Computed values

At the optB88-vdW//r2SCAN+rVV10 level, the reaction [C5H7O2]* + Ru(tmm)(CO)3 → [C5H7O2]Ru(tmm)(CO)2* + CO (Ru(tmm)(CO)3 = tricarbonyl(trimethylenemethane)ruthenium) at a full inhibitor layer of acetylacetone (enol) (bound by Hacac + OH* → C5H7O2* + H2O; 3.0 per nm²) on hydroxylated monoclinic ZrO2(-111), with 4.5 bridging OH per nm² (1.33 nm² cell) (remark: not checked against measurements; from a constrained structure, not a true saddle) shows an ETS − E(separated reactants) of 4.39 eV and an Ea from the adsorbed state of 5.01 eV. According to rev-vdW-DF2//r2SCAN+rVV10, the reaction O-H* + Hf(OtBu)4 → O-Hf(OtBu)3* + tBuOH (Hf(OtBu)4 = tetrakis(tert-butoxo)hafnium) at a full inhibitor layer of acetic acid (bound by AcOH + OH* → C2H3O2* + H2O; 3.4 per nm²) on OH-terminated amorphous SiO2 (4.1 OH nm⁻²) (surface cell area 1.45 nm²) (remark: not checked against measurements; an unconfirmed saddle; one patch of a glass that a learned potential made; the slab has a lower form) has an ETS − E(separated reactants) of -0.17 eV and an Ea from the adsorbed state of 0.82 eV. According to r2SCAN+rVV10, the reaction HfCpCl3 → C5H4Cl3Hf* + H* (by C-H scission; HfCpCl3 = trichloro(cyclopentadienyl)hafnium) at a full inhibitor layer of bis(dimethylamino)dimethylsilane (bound by SiMe2(NMe2)2 → SiC6H17N2* + ½ H2; 1.9 per nm²) on bare (0001) face of ruthenium (surface cell area 1.57 nm²) (remark: not checked against measurements; the inhibitors move aside, over an unknown barrier) has an ETS − E(separated reactants) of 0.50 eV, an Ea from the adsorbed state of 1.10 eV, a shift of the transition-state energy by the inhibitor, inhibited less uninhibited surface, each at its best site of 3.02 eV and an energy of the adsorbed products relative to the separated reactants of -0.84 eV. According to rev-vdW-DF2//r2SCAN+rVV10, the reaction [C2H5O]* + HfCl4 → Cl* + [C2H5O]HfCl3 at a full inhibitor layer of ethanol (bound by EtOH + OH* → C2H5O* + H2O; 5.9 per nm²), less one molecule per cell, on OH-terminated amorphous HfO2 (6.7 OH nm⁻²) (surface cell area 1.19 nm²) (remark: not checked against measurements; from a constrained structure, not a true saddle; one patch of a glass that a learned potential made; the top may be a constrained point on the way into the layer) has an ETS − E(separated reactants) of -0.33 eV. According to HSE06-D3(BJ)//r2SCAN+rVV10, the reaction [C2H3O2]* + MoF6 → F* + [C2H3O2]MoF5 at a full inhibitor layer of acetic acid (bound by AcOH + NH2* → C2H3O2* + NH3; 4.3 per nm²) on amorphous Si3N4 with surface densities of 4.3 NH2 and 4.3 NH per nm² (surface cell area 1.16 nm²) (remark: not checked against measurements; from a constrained structure, not a true saddle; its edge-sharing tetrahedra may be unusually reactive; one patch of a glass that a learned potential made; the slab has a lower form) has an ETS − E(separated reactants) of 0.83 eV. According to optB88-vdW//r2SCAN+rVV10, the reaction HfCp(NMe2)3 → C11H22HfN3* + H* (by C-H scission; HfCp(NMe2)3 = (cyclopentadienyl)tris(dimethylamido)hafnium) at a full inhibitor layer of acetic acid (bound by AcOH → C2H3O2* + ½ H2; 6.7 per nm²) on bare (111) face of copper (surface cell area 1.48 nm²) (remark: not checked against measurements; the inhibitors move aside, over an unknown barrier) has an ETS − E(separated reactants) of 1.62 eV, an Ea from the adsorbed state of 2.39 eV and a shift of the transition-state energy by the inhibitor, inhibited less uninhibited surface, each at its best site of 2.16 eV. According to r2SCAN+rVV10, the reaction Ru(tmm)(CO)3 → Ru(tmm)(CO)2* + CO* (Ru(tmm)(CO)3 = tricarbonyl(trimethylenemethane)ruthenium) at a full inhibitor layer of butanethiol (bound by BuSH → C4H9S* + ½ H2; 6.1 per nm²) on bare (0001) face of cobalt (surface cell area 1.47 nm²) (remark: not checked against measurements; other bonds change too; the inhibitors move aside, over an unknown barrier; the top may be a constrained point on the way into the layer) has an ETS − E(separated reactants) of 6.49 eV and a shift of the transition-state energy by the inhibitor, inhibited less uninhibited surface, each at its best site of 9.17 eV. According to r2SCAN+rVV10, the reaction [C5H6N]* + Ru(tmm)(CO)3 → [C5H6N]Ru(tmm)(CO)2* + CO (Ru(tmm)(CO)3 = tricarbonyl(trimethylenemethane)ruthenium) at a full inhibitor layer of pyridine (bound by pyridine + H* → C5H6N*; 1.4 per nm²) on OH-terminated amorphous TiO2 (4.1 OH nm⁻²) (surface cell area 1.46 nm²) (remark: not checked against measurements; from a constrained structure, not a true saddle; one patch of a glass that a learned potential made; the reference layer relaxed to a lower form) has an ETS − E(separated reactants) of 1.75 eV and an Ea from the adsorbed state of 2.49 eV. According to r2SCAN+rVV10, the reaction Hf(NMe2)4 → C8H23HfN4* + H* (by C-H scission; Hf(NMe2)4 = tetrakis(dimethylamido)hafnium) at a full inhibitor layer of butylphosphonic acid (bound by BuPO3H2 → PC4H10O3* + ½ H2; 5.4 per nm²), less one molecule per cell, on bare W(110) (1.48 nm² cell) (remark: not checked against measurements; from a constrained structure, not a true saddle; the reference layer relaxed to a lower form) has an ETS − E(separated reactants) of 3.34 eV, an Ea from the adsorbed state of 4.07 eV and a shift of the transition-state energy by the inhibitor, inhibited less uninhibited surface, each at its best site of 6.96 eV. At the HSE06-D3(BJ)//r2SCAN+rVV10 level, the reaction [C6H6N]* + Mo(CO)6 → [C6H6N]Mo(CO)5* + CO at a full inhibitor layer of aniline (bound by aniline + OH* → C6H6N* + H2O; 4.5 per nm²), less one molecule per cell, on OH-terminated amorphous Al2O3 (7.2 OH nm⁻²) (surface cell area 1.11 nm²) (remark: not checked against measurements; one patch of a glass that a learned potential made; the slab has a lower form) shows an ETS − E(separated reactants) of 1.23 eV, an Ea from the adsorbed state of 1.80 eV, an energy of the adsorbed products relative to the separated reactants of 0.49 eV and a ΔE_rxn (separated reactants → separated products) of 0.50 eV. At the HSE06-D3(BJ)//r2SCAN+rVV10 level, the reaction HfCl4 → HfCl3* + Cl* at a full inhibitor layer of acetylacetone (enol) (bound by Hacac + OH* → C5H7O2* + H2O; 2.8 per nm²) on wz-CoO(0001) with 5.7 bridging OH nm⁻², as a model of the native oxide on cobalt (surface cell area 1.40 nm²) (remark: not checked against measurements; an unconfirmed saddle) shows an ETS − E(separated reactants) of -2.79 eV and a shift of the transition-state energy by the inhibitor, inhibited less uninhibited surface, each at its best site of 0.18 eV. According to optB88-vdW//r2SCAN+rVV10, the reaction [C4H9S]* + MoO2Cl2 → Cl* + [C4H9S]MoO2Cl at a full inhibitor layer of butanethiol (bound by BuSH + OH* → C4H9S* + H2O; 3.1 per nm²) on OH-terminated amorphous Ta2O5 (4.7 OH nm⁻²) (surface cell area 1.27 nm²) (remark: not checked against measurements; an unconfirmed saddle; one patch of a glass that a learned potential made; the slab has a lower form) has an ETS − E(separated reactants) of -0.50 eV and an Ea from the adsorbed state of 0.43 eV. At the r2SCAN on r2SCAN+rVV10 geometries level, the reaction Si-N + HF → Si-F + H-N of one molecule with one Si-N bond in a-SiN:H with 20 at.% H (Si44N62H26 model) (one typical site with d(Si–N) = 1.76 Å, CN(attacked Si) = 4 N, CN(leaving N) = 1 H + 2 Si, angles at N = 103° and 121° to this bond) (remark: barely checked against measurements; the glass is a bond-switching model; probably about 0.2 eV too low, to judge by coupled cluster on molecules; the attacked bond doesn't fully break) shows a TS energy (relative to the isolated molecule and bare glass) of 0.81 eV and an energy barrier relative to the most stable pre-reaction complex at the bond of 0.80 eV. At the r2SCAN+rVV10 level, the reaction B-C + H2O → B-OH + H-C of one molecule with one B-C bond in amorphous SiBCN with 8 at.% H (Si28B24N54C8H10 model) (minimum from a search over such bonds) (remark: barely checked against measurements; the glass is a bond-switching model; this glass's gap and easiest reactions may be those of defects; probably about 0.2 eV too low, to judge by coupled cluster on molecules; the molecule may have easier ways to react) shows a TS energy (relative to the isolated molecule and bare glass) of -0.11 eV. According to PBE0-D3(BJ) on r2SCAN+rVV10 geometries, the reaction Si-O + HCl → Si-Cl + H-O of one molecule with one Si-O bond in methyl-terminated OSG (SiCOH) with Me/Si = 1.0 (Si22C22O33H66 cell) (one typical bond, r = 1.63 Å, θ(Si–O–Si) = 145°, nearest neighbors of attacked Si: 3 O and 1 C, of leaving O: 2 Si) (remark: barely checked against measurements; the glass is a bond-switching model; probably about 0.2 eV too low, to judge by coupled cluster on molecules) has a TS energy (relative to the isolated molecule and bare glass) of 1.33 eV and an energy barrier relative to the most stable pre-reaction complex at the bond of 1.82 eV. According to r2SCAN on r2SCAN+rVV10 geometries, the reaction Si-O + NH3 → Si-NH2 + H-O of one molecule with one Si-O bond in a-SiOₓ (x = 1.75, Si40O70 model) (single representative bond, d(Si–O) = 1.63 Å, ∠Si–O–Si = 147°, attacked Si bonded to 3 O + 1 Si, leaving O to 2 Si) (remark: barely checked against measurements; the glass is a bond-switching model; probably about 0.2 eV too low, to judge by coupled cluster on molecules; the attacked bond doesn't fully break) has a TS energy (relative to the isolated molecule and bare glass) of 2.18 eV.